An O atom (bonded to 2 Ga and 1 Zn at 1.84 to 1.95 Å) in amorphous ternary oxide containing gallium and zinc in a mole ratio of 1 to 1 (defect-free, quenched sample 4) was studied in r2SCAN with semicore states (remark: such values missed their lab check; a learned potential made the glass), where its quadrupole coupling C_Q of ¹⁷O equals 4.63 MHz.
Within LAK on r2SCAN geometries, an O atom (bonded to 2 Ga; to 3 Ga without the defect; 3.16 Å from the defect) at interstitial H (charge -1; as a hydroxyl; nearest metals Ga at 2.4 Å, Ga at 2.4 Å, Ga at 2.9 Å, Ga at 3.3 Å and Ga at 3.4 Å) in non-crystalline Ga₂O₃ (remark: such values missed their lab check; a learned potential made the glass; metals trap two of the electrons; includes a lasting rearrangement of the glass; the sign means little, as η is near 1) is found to have a quadrupole coupling C_Q of ¹⁷O of -4.97 MHz.
Within r2SCAN, an O atom (bonded to 1 In, 1 Ga and 2 Zn; 3.31 Å from the defect) at an O vacancy holding two H (charge 0; as two H on metals; the missing O was bonded to 3 In and 1 Ga; nearest metals Ga at 1.9 Å, In at 2.3 Å, In at 2.4 Å, In at 2.8 Å and Zn at 3.3 Å) in amorphous InGaZnO4 of low density (5.53 g/cm³) (remark: such values missed their lab check; a learned potential made the glass; includes a lasting rearrangement of the glass) is found to have a quadrupole coupling C_Q of ¹⁷O of 3.57 MHz and a field-gradient asymmetry η of 0.41.
Within r2SCAN with semicore states, an O atom (bonded to 1 In and 2 Ga at 1.83 to 2.12 Å) in amorphous In-Ga-Zn-O (In:Ga:Zn = 1:4:1) (defect-free, quenched sample 3) (remark: such values missed their lab check; a learned potential made the glass) is found to have a quadrupole coupling C_Q of ¹⁷O of 5.72 MHz.
Within r2SCAN with semicore states, an O atom (bonded to 3 In at 2.10 to 2.23 Å) in amorphous In-Ga-Zn-O (In:Ga:Zn = 3:2:1) (defect-free, quenched sample 6) (remark: such values missed their lab check; a learned potential made the glass) is found to have a quadrupole coupling C_Q of ¹⁷O of 5.62 MHz.
Within HSE06 on r2SCAN geometries, an O atom (bonded to 2 In and 1 Ga; 3.28 Å from the defect) at an O vacancy with one H 3.5 Å away (charge -1; as H on metal; the missing O was bonded to 3 In and 1 Zn; the metals nearest to the vacant site are In at 1.9 Å, In at 2.2 Å, In at 2.2 Å, In at 2.4 Å and Zn at 2.9 Å) in amorphous In-Ga-Zn oxide (In:Ga:Zn = 4:2:3) (remark: such values missed their lab check; a learned potential made the glass; it may ionize in a larger cell; metals trap two of the electrons, and in HSE06 such forms are almost never as stable as charge +1) is found to have a quadrupole coupling C_Q of ¹⁷O of 5.42 MHz.
An O atom (bonded to 4 In; 3.98 Å from the defect) at an O vacancy holding one H (charge +1; as H on metal; the missing O was bonded to 3 In; nearest metals In at 2.0 Å, In at 2.0 Å, In at 2.2 Å, Zn at 3.3 Å and In at 3.6 Å) in amorphous ternary oxide containing indium and zinc in a mole ratio of 5 to 1 was studied in LAK on r2SCAN geometries (remark: such values missed their lab check; a learned potential made the glass), where its quadrupole coupling C_Q of ¹⁷O equals -2.89 MHz.
Within HSE06 on r2SCAN geometries, an O atom (of a hydroxyl; neighbours Ga at 1.90 Å (which has 4 O), Ga at 2.01 Å (5 O); H at 1.001 Å; 1.0 Å from the defect) at interstitial H (charge -1; as a hydroxyl; nearest metals Ga at 2.3 Å, Ga at 2.4 Å, Ga at 2.6 Å, Zn at 2.7 Å and Ga at 3.1 Å) in amorphous ternary oxide containing gallium and zinc in a mole ratio of 5 to 1 (remark: such values missed their lab check; a learned potential made the glass; metals trap two of the electrons) is found to have a quadrupole coupling C_Q of ¹⁷O of 6.09 MHz and a field-gradient asymmetry η of 0.43.
Within r2SCAN, an O atom (bonded to 3 In and 1 Zn; 3.81 Å from the defect) at interstitial H (charge -1; as H on metal; nearest metals In at 1.9 Å, In at 2.0 Å, In at 2.6 Å, In at 3.2 Å and In at 3.5 Å) in amorphous ternary oxide containing indium and zinc in a mole ratio of 1 to 1 (remark: such values missed their lab check; a learned potential made the glass; usually not the lowest form at this charge) is found to have a quadrupole coupling C_Q of ¹⁷O of 3.09 MHz and a field-gradient asymmetry η of 0.32.
An O atom (neighbours Zn at 1.92 Å (which has 5 O), Zn at 1.94 Å (4 O), In at 2.15 Å (4 O); 3.05 Å from the defect) at an O vacancy holding one H (charge +1; as H on metal; the missing O was bonded to 3 In; nearest metals In at 1.7 Å, In at 2.0 Å, In at 3.3 Å, Zn at 3.5 Å and In at 3.6 Å) in amorphous In-Zn oxide (In:Zn = 2:1) was studied in r2SCAN (remark: such values missed their lab check; a learned potential made the glass; includes a lasting rearrangement of the glass), where its quadrupole coupling C_Q of ¹⁷O equals 3.50 MHz and its field-gradient asymmetry η equals 0.21.
Within HSE06 on r2SCAN geometries, an O atom (bonded to 3 Ga; 3.97 Å from the defect) at an O vacancy holding one H (charge +1; as H on metal; the missing O was bonded to 2 Ga and 1 Zn; nearest metals Ga at 1.9 Å, Zn at 2.0 Å, Ga at 2.5 Å, Ga at 2.5 Å and Zn at 3.5 Å) in amorphous ternary oxide containing gallium and zinc in a mole ratio of 2 to 1 (remark: such values missed their lab check; a learned potential made the glass; includes a lasting rearrangement of the glass) is found to have a quadrupole coupling C_Q of ¹⁷O of 6.21 MHz.
An O atom (bonded to 2 In and 2 Ga at 1.90 to 2.45 Å) in amorphous ternary oxide containing indium and gallium in a mole ratio of 2 to 1 (defect-free, quenched sample 6) was studied in r2SCAN with semicore states (remark: such values missed their lab check; a learned potential made the glass; the sign means little, as η is near 1), where its quadrupole coupling C_Q of ¹⁷O equals -2.45 MHz.
Within HSE06 on r2SCAN geometries, an O atom (bonded to 1 Ga and 3 Zn; 3.72 Å from the defect) at interstitial H (charge +1; as a hydroxyl; nearest metals Zn at 2.3 Å, Zn at 2.5 Å, Ga at 2.6 Å, Zn at 2.8 Å and Ga at 2.9 Å) in amorphous ternary oxide containing gallium and zinc in a mole ratio of 1 to 2 (remark: such values missed their lab check; a learned potential made the glass; includes a lasting rearrangement of the glass; the sign means little, as η is near 1) is found to have a quadrupole coupling C_Q of ¹⁷O of 2.51 MHz.
An O atom (of a hydroxyl; neighbours Ga at 1.87 Å (which has 4 O), Ga at 1.94 Å (5 O); H at 0.997 Å; 1.0 Å from the defect) at an O vacancy holding two H (charge +2; as one H on metal and a hydroxyl; the missing O was bonded to 3 Ga; nearest metals Ga at 1.9 Å, Ga at 2.0 Å, Ga at 2.4 Å, In at 3.3 Å and Ga at 3.3 Å) in amorphous ternary oxide containing indium and gallium in a mole ratio of 1 to 1 was studied in HSE06 on r2SCAN geometries (remark: such values missed their lab check; a learned potential made the glass; the sign means little, as η is near 1), where its quadrupole coupling C_Q of ¹⁷O equals 6.53 MHz and its field-gradient asymmetry η equals 0.87.
Within LAK on r2SCAN geometries, an O atom (bonded to 2 Ga and 1 Zn; 2.70 Å from the defect) at an O vacancy (charge 0; the missing O was bonded to 1 In and 2 Ga; nearest metals Ga at 1.8 Å, In at 1.8 Å, Ga at 2.8 Å, Ga at 3.3 Å and Zn at 3.3 Å) in amorphous In-Ga-Zn-O (In:Ga:Zn = 1:3:2) (remark: such values missed their lab check; a learned potential made the glass) is found to have a quadrupole coupling C_Q of ¹⁷O of 5.29 MHz.
An O atom (bonded to 3 In; 3.77 Å from the defect) at an O vacancy holding one H (charge -1; as H on metal; the missing O was bonded to 3 In and 1 Ga; nearest metals In at 2.1 Å, In at 2.2 Å, Ga at 2.5 Å, In at 2.7 Å and In at 3.6 Å) in amorphous In-Ga oxide (In:Ga = 3:1) was studied in LAK on r2SCAN geometries (remark: such values missed their lab check; a learned potential made the glass; it may ionize in a larger cell; metals trap two of the electrons, and in HSE06 such forms are almost never as stable as charge +1), where its quadrupole coupling C_Q of ¹⁷O equals 3.79 MHz.
An O atom (bonded to 1 In and 2 Zn; 3.14 Å from the defect) at interstitial H (charge -1; as H on metal; nearest metals Zn at 1.6 Å, In at 2.1 Å, In at 2.6 Å, In at 3.0 Å and In at 3.4 Å) in amorphous In-Ga-Zn-O (In:Ga:Zn = 2:1:2) was studied in r2SCAN (remark: such values missed their lab check; a learned potential made the glass; usually not the lowest form at this charge), where its quadrupole coupling C_Q of ¹⁷O equals 5.10 MHz and its field-gradient asymmetry η equals 0.47.
An O atom (bonded to 1 Ga and 3 Zn; 3.55 Å from the defect) at an O vacancy (charge +2; the missing O was bonded to 2 Ga and 2 Zn; nearest metals Zn at 2.1 Å, Ga at 2.5 Å, Zn at 2.5 Å, Ga at 3.3 Å and Ga at 3.3 Å) in amorphous In-Ga-Zn oxide (In:Ga:Zn = 1:3:6) was studied in LAK on r2SCAN geometries (remark: such values missed their lab check; a learned potential made the glass; includes a lasting rearrangement of the glass), where its quadrupole coupling C_Q of ¹⁷O equals -2.85 MHz.
An O atom (bonded to 2 In and 1 Ga at 1.89 to 2.13 Å) in amorphous ternary oxide containing indium and gallium in a mole ratio of 1 to 2 (defect-free, quenched sample 7) was studied in r2SCAN with semicore states (remark: such values missed their lab check; a learned potential made the glass), where its quadrupole coupling C_Q of ¹⁷O equals 5.54 MHz.
An O atom (bonded to 2 In and 2 Zn; to 2 In and 1 Zn without the defect; 3.08 Å from the defect) at an O vacancy (charge 0; the missing O was bonded to 1 In, 1 Ga and 2 Zn; nearest metals Ga at 1.6 Å, In at 1.6 Å, Zn at 2.7 Å, Zn at 2.9 Å and Ga at 3.1 Å) in amorphous In-Ga-Zn-O (In:Ga:Zn = 1:1:2) was studied in LAK on r2SCAN geometries (remark: such values missed their lab check; a learned potential made the glass), where its quadrupole coupling C_Q of ¹⁷O equals -2.83 MHz.
An O atom (bonded to 2 In and 2 Zn at 1.93 to 2.24 Å) in amorphous In-Zn oxide (In:Zn = 1:3) (defect-free, quenched sample 6) was studied in LAK on r2SCAN geometries (remark: such values missed their lab check; a learned potential made the glass), where its quadrupole coupling C_Q of ¹⁷O equals 1.02 MHz.
An O atom (bonded to 3 In; 3.65 Å from the defect) at interstitial H (charge -1; as a hydroxyl; nearest metals In at 2.3 Å, In at 2.7 Å, In at 2.7 Å, In at 2.8 Å and In at 3.1 Å) in non-crystalline In₂O₃ was studied in LAK on r2SCAN geometries (remark: such values missed their lab check; a learned potential made the glass; it may ionize in a larger cell; metals trap two of the electrons, and in HSE06 such forms are almost never as stable as charge +1; includes a lasting rearrangement of the glass), where its quadrupole coupling C_Q of ¹⁷O equals 4.09 MHz.
Within r2SCAN, an O atom (bonded to 3 Ga; 2.45 Å from the defect) at an O vacancy (charge 0; the missing O was bonded to 2 Ga and 1 Zn; nearest metals Ga at 0.9 Å, Ga at 2.0 Å, Zn at 2.2 Å, Zn at 2.9 Å and Ga at 3.2 Å) in amorphous In-Ga-Zn-O (In:Ga:Zn = 2:3:1) (remark: such values missed their lab check; a learned potential made the glass; includes a lasting rearrangement of the glass) is found to have a quadrupole coupling C_Q of ¹⁷O of 5.35 MHz and a field-gradient asymmetry η of 0.52.
Within r2SCAN with semicore states, an O atom (bonded to 1 In and 2 Ga at 1.85 to 2.12 Å) in amorphous In-Ga-Zn-O (In:Ga:Zn = 5:1:3) (defect-free, quenched sample 5) (remark: such values missed their lab check; a learned potential made the glass) is found to have a quadrupole coupling C_Q of ¹⁷O of 5.32 MHz.